| crystal | space group | system | method | remark | volume change per Te atom (from the pure host) [Å³] |
|---|---|---|---|---|---|
| GaAs (gallium(III) arsenide) | F4̄3m | ordered substitutional alloy with Te occupying 1/8 of the As sites, Ga₈As₇Te (F4̄3m), uncharged cell | r2SCAN meta-GGA | good to about 1 Å³ | 19.7 |
| AlN (aluminum nitride) | P6₃mc | ordered substitutional alloy with Te occupying 1/8 of the N sites, hexagonal wurtzite, P3m1-symmetric Al₈N₇Te simulation cell with no net charge | r2SCAN meta-GGA | good to about 1 Å³ | 26.6 |